Calculated properties

We ran r2SCAN on TiAl (space group P21/m) and found that its electron-phonon coupling constant λ is 0.342 and its electrons' mean free path at 300 K is 4.709 nm.
We ran rev-vdW-DF2 on Hf₆N₂O (space group P3̄1m, No. 162) and found that its density of states within about 0.4 eV of the Fermi level is 0.664 states/eV per atom.
When Sn3PbTe4 (space group Pm-3m) is calculated with HSE06, the calculated band gap is 0.3 eV.
When AgZnVO₄ (space group I4̄, No. 82) is calculated with HSE06, the calculated smallest direct gap is 4.114 eV.
We ran rVV10 on TiMoS2Te2 (space group P3m1) (remark: without LO-TO splitting) and found that its highest zone-center phonon frequency is 374 cm-1.
We ran PBEsol on ZrTaFe₂ (space group P4/mmm, No. 123) and found that its transverse speed of sound in a polycrystal is 2.452 km/s and its elastic Debye temperature is 336.1 K.
When Mg₂SiGeSe₆ (space group R3, No. 146) is calculated with SevenNet-0 (machine-learned potential), the bulk modulus is 61 GPa.
When LaRhSi (space group P4/nmm, No. 129) is calculated with r2SCAN (remark: doubtful: it relaxed to a cell whose proportions differ from the given one's by over 8%), the elastic constant C33 is 29.95 GPa, the elastic constant C44 is 32.14 GPa, the Poisson's ratio (Hill average) is 0.204, the longitudinal speed of sound in a polycrystal is 3.804 km/s, the transverse speed of sound in a polycrystal is 2.318 km/s and the elastic Debye temperature is 271.8 K.
We ran r2SCAN on MgSe (space group P42/mnm) (-0.8% biaxial strain in the (100) plane) and found that its lattice constant c is 4.236 Å, its density is 3.138 g/cm³, its mean distance to the nearest neighbour is 2.551 Å, its shortest distance from Se to its first shell of neighbours is 2.551 Å, its longest distance from Se to its first shell of neighbours is 2.593 Å and its strain normal to the (100) plane is 1.339 %. When unstrained MgSe (rock salt, Fm-3m) is measured, the density is 4.2 g/cm³.
When antiperovskite Sc₃SnC is calculated with HSE06, the density of states within about 0.4 eV of the Fermi level is 0.380 states/eV per atom.
We ran GW (G0W0 from HSE06) on CaSbO₂Cl (space group P2₁/m, No. 11) and found that its calculated band gap is 5.4 eV.
We ran r2SCAN+SOC on YV2Ga2 (space group I4/mmm) (at 5 GPa) and found that its volume is 17 Å³/atom.
When CdMg₂S₂O (space group Cm, No. 8) is calculated with PBEsol, the formation energy is -1.4 eV/atom.
When Ca₂ZnAuN (space group P4/mmm, No. 123) is calculated with SevenNet-l3i5 (machine-learned potential) (remark: without LO-TO splitting), the highest zone-center phonon frequency is 524 cm-1.
We ran GW (G0W0 from HSE06) on HfSnS₄ (space group P3m1, No. 156) ((0001) biaxial strain, ε_∥ = +1.5%, ε_⊥ = 0) and found that its calculated band gap is 2.4 eV.
We ran r2SCAN on Er₂PdAg (space group P4/mmm, No. 123) (remark: doubtful) and found that its mean Fermi velocity is 1.782 10⁵ m/s.
When Pt2AgAu5 (space group I4/mmm) (-1% uniaxial strain along [110]) is calculated with EAM (force field) (remark: without LO-TO splitting), the highest zone-center phonon frequency is 168 cm-1.
We ran r2SCAN on Li₃BrICl (space group Cc, No. 9) ((100) in-plane biaxial strain of +1.5%) (remark: without LO-TO splitting) and found that its highest zone-center phonon frequency is 357 cm-1.
When YZrP2 (space group C2/m) is calculated with BEEF-vdW, the density of states within about 0.4 eV of the Fermi level is 0.383 states/eV per atom.
We ran r2SCAN+rVV10 on Pt₂Ag (space group I4/mmm, No. 139) and found that its density of states within about 0.2 eV of the Fermi level is 1.113 states/eV per atom and its mean Fermi velocity is 3.523 10⁵ m/s.
When PtPd2 (space group Cmcm) (on the lattice of PtNi2) is calculated with PBEsol, the lowest optical phonon at the zone centre (negative if imaginary) is 166.7 cm⁻¹.
When Hf₃NbC₂N₂ (space group P4mm, No. 99) is calculated with WC, the density of states within about 0.2 eV of the Fermi level is 0.279 states/eV per atom.
When Ca₂LaP₂ (space group R3̄m, No. 166) is calculated with HSE06+D3(BJ), the lowest optical phonon at the zone centre (negative if imaginary) is 105.0 cm⁻¹.
We ran GFN1-xTB (tight binding) on Ti₆SeO₅ (space group P6̄2m, No. 189) ((101̄0) in-plane biaxial strain of -2%) and found that its lowest optical phonon at the zone centre (negative if imaginary) is 46.51 cm⁻¹.
When ordered W₀.₅Mo₀.₅Rh₃ (space group P6̄m2, No. 187) is calculated with r2SCAN+SOC, the formation energy is -0.3 eV/atom.
We ran revM11 on Mg₂CdO₃ (space group P3̄m1, No. 164) and found that its calculated band gap is 9.4 eV.
We ran HSE06 on NbRh (space group P4/mmm, No. 123) ([100], [001] shear strain component = +1.2%) and found that its calculated band gap is 0.0 eV. Measurements on unstrained NbRh (L1_0, P4/mmm) find a band gap of 0 eV (a metal, no gap).
We ran PBEsol on CrB-type tantalum monoboride ([100], [010] shear strain component = +4.5%) (remark: without LO-TO splitting) and found that its highest zone-center phonon frequency is 609 cm-1.
We ran BEEF-vdW on HfZrB4 (space group Immm) and found that its formation energy is -1.0 eV/atom.
When Ba3P2O2Se6 (space group P-3m1) (+1.5% biaxial strain in the (0001) plane) is calculated with r2SCAN (remark: without LO-TO splitting), the highest zone-center phonon frequency is 1085 cm-1.
We ran PET-MAD-S 1.6 (machine-learned potential) on CuAuZnGeS₄ (space group I4̄, No. 82) and found that its formation energy is -0.4 eV/atom.
When PdSiS3 (space group C2/m) is calculated with r2SCAN+rVV10, the hole mass (harmonic mean over directions) is 1.381 m_e.